Simulation summary

DFT-PBEsol predicts that hexagonal Ag6InSb (space group P-6m2, #187) has a B_0 of 100 GPa.
DFT-PBEsol gives OsNi5 (space group Cmmm) a B_0 of 262 GPa.
DFT-HSE06 gives tetragonal TaRu3Al2 (space group P4/mmm, #123) a B_0 of 242 GPa.
DFT-PBEsol gives ZrAgSi (space group P-6m2) a B_0 of 142 GPa.